Computed values

Within HSE06, the complex formed by Cl replacing O and N replacing O (ClO–NO) in m-ZrO₂ (charge +1, spin 1/2, on the O site with 3 Zr at a mean 2.09 Å and the O site with 3 Zr at a mean 2.09 Å, about C1 symmetry, nucleus: Cl with 3 Zr at 2.42 to 2.63 Å and 3 O at 2.65 to 2.71 Å, part of the defect, 2.8 Å from the atom with the most spin) (remark: this charge is never the stable one; the isotropic part lacks core polarization; in a test radical the isotropic part was over 25% off the all-electron value) is found to have a ³⁵Cl isotropic hyperfine coupling constant of -0.19 MHz and an anisotropic ³⁵Cl hyperfine parameter b (A∥ = a + 2b) of 0.62 MHz.
Within PBEsol on HSE06 geometries, the complex formed by Al replacing Si and Cl replacing C (AlSi–ClC) in 4H-SiC (4H polytype, charge -1, spin 1/2, on the hexagonal site of C and the quasi-cubic site of Si, about C1 symmetry, nucleus: Cl with 2 Si at 2.17 to 2.47 Å and 1 Al at 2.25 Å, part of the defect, 2.47 Å from the atom with the most spin) (remark: the isotropic part lacks core polarization; in a test radical the isotropic part was over 25% off the all-electron value) is found to have a ³⁵Cl isotropic hyperfine coupling constant of 37.9 MHz and an anisotropic ³⁵Cl hyperfine parameter b (A∥ = a + 2b) of 2.15 MHz.